First-principles data

ordered MoGe₀.₇₅Sn₀.₂₅ in No. 160 was studied in PET-MAD-S 1.6 (machine-learned potential), where its E_form equals 0.36 eV/atom. Within DFT-PBE, NbP in P63mc is found to have a mean atomic volume of 19.7 Å3/atom. PbGeSi₁₄ in No. 111 (under uniaxial strain of -0.8% in the [001] direction) was studied in DFT-PBE, where its average transverse strain equals 0.225 %. Within PET-OMat-S+D3(BJ) (machine-learned potential), In₃P₂As in No. 25 is found to have a mean atomic volume of 26.5 Å3/atom. NbCo in Pm-3m was studied in DFT-r2SCAN, where its B0 equals 197 GPa. Within HSE06@PBE, a two-dimensional (2D) nanosheet of MoSe₂ (strained +1% along both in-plane axes) is found to have an EA of 3.64 eV. TiO2-II in Pbcn (-1.5% biaxial strain in the (001) plane, other dimensions held) was studied in Buckingham (force field), where its strain energy per atom equals 7.706 meV atom⁻¹ and its average in-plane stress (σxx + σyy)/2 (tensile > 0) equals -8.538 GPa. ordered In₀.₅Al₀.₅Sb in No. 156 was studied in DFT-r2SCAN (remark: without LO-TO splitting), where its highest optical phonon frequency at Γ equals 309 1/cm. Ru₆AgNi in No. 187 was studied in vdW-DF-C09, where its electronic density of states near the Fermi level (within about 0.2 eV) equals 1.520 states/eV per atom. Within PET-MAD-S 1.6 (machine-learned potential), Pd₂CuIn in No. 187 (remark: without LO-TO splitting) is found to have a highest optical phonon frequency at Γ of 200 1/cm. Within DFT-PBE, SmPd₂Ga₂ in No. 139 is found to have a net magnetic moment μ of 1.20 μB/atom. SnSiO4 in Cmmm (+0.8% biaxial strain in the (001) plane) was studied in DFT-PBEsol, where its cell parameter a equals 6.329 Å, its length of lattice vector b equals 6.487 Å, its lattice constant c equals 2.941 Å, its mass per unit volume equals 5.798 g/cm^3, its mean nearest-neighbour distance equals 1.851 Å and its minimum first-shell distance around O equals 1.785 Å. GdGa3O6 in Cm (+3.6% biaxial strain in the (001) plane) was studied in DFT-PBE, where its mean atomic volume equals 13.3 Å3/atom. Within PET-OMat-S (machine-learned potential), ordered In₀.₅Ga₀.₂₅Al₀.₂₅N in No. 6 is found to have a mean atomic volume of 13.6 Å3/atom. Within LAK, ZnP₄ in No. 92 is found to have an average electron effective mass of 0.60 m_0. Within WC, a two-dimensional (2D) nanosheet of ZrPtSe₂Te₂ (remark: doubtful) is found to have an ionisation energy of 4.79 eV. Within DFT-HSE06, a two-dimensional (2D) nanosheet of ordered W₀.₅Mo₀.₅S₂ is found to have a theoretical Eg^dir of 2.229 eV. Within rev-vdW-DF2, ordered MoS₁.₂₅Se₀.₂₅Te₀.₅ in No. 8 ((100) in-plane biaxial strain of +1.5%) is found to have a mean atomic volume of 20.7 Å3/atom. BaSrTi2O6 in Cm (+3% biaxial strain in the (001) plane) was studied in rigid-ion Morse (force field) (remark: doubtful), where its mean atomic volume equals 12.8 Å3/atom. Within LDA (VWN), hexagonal close-packed Zn is found to have a basal-plane ρλ of 10.41 10⁻¹⁶ Ω m² and a bulk resistivity × MFP, c direction of 7.370 10⁻¹⁶ Ω m². Within SevenNet-0 (machine-learned potential), LiAgCuSe₂ in No. 12 is found to have an E_form of -0.26 eV/atom. TiV2W3N6 in Imm2 (-3% uniaxial strain along [001]) was studied in MACE-MPA-0 (machine-learned potential), where its strain energy per atom equals 13.75 meV atom⁻¹ and its stress along the uniaxial loading direction (positive for tension) equals -15.90 GPa. CaBGeC in No. 129 was studied in DFT-PBEsol (remark: doubtful), where its electronic density of states near the Fermi level (within about 0.2 eV) equals 0.408 states/eV per atom. ordered AlAs₀.₅Sb₀.₅ in No. 115 was studied in DFT-PBEsol (remark: without LO-TO splitting), where its highest optical phonon frequency at Γ equals 355 1/cm.